Computed values

[GGA-PBE] CdHgSTe (11-20) surface [P3m1], 8.7 Å thin film (remark: doubtful: it includes the strain energy of another functional's geometry): surface energy = 0.1 J/m2